Computed values

When interstitial Si near the interface of HfO2/SiO2 on Si(001) (2.2 Å into the amorphous SiO2 from interface 2, the first interface of SiO2 with HfO2, bonded to 4 O at charge +2, bonded to 2 O at charge 0) is calculated with HSE06 (remark: one site in one model; a metastable level; includes a wider rearrangement of the stack; the defect moves or rebonds away from this site; its depth differs with its charge; this method missed its lab check), the trap energy E_T − E_V for the +1/0 transition, referenced to the Si valence band is 0.28 eV, the E_C − E_t (+1/0, Si) is 0.85 eV, the defect level (+1/0) above E_V of a-SiO₂ is 3.94 eV, the energy from the +1/0 transition level up to the amorphous SiO₂ CBM is 3.53 eV, the defect level (+1/0) above E_V of a-HfO₂ is 3.48 eV and the energy from the +1/0 transition level up to the amorphous HfO₂ CBM is 2.08 eV.
We ran r²SCAN on N replacing Si near the interface of SiO₂ on Si(001) (2.9 Å into the Si from interface 2, at a site bonded to 4 Si) (remark: one site in one model; the same calculation in HSE06 missed its lab check) and found that its trap energy E_T − E_V for the 0/-1 transition, referenced to the Si valence band is 0.66 eV.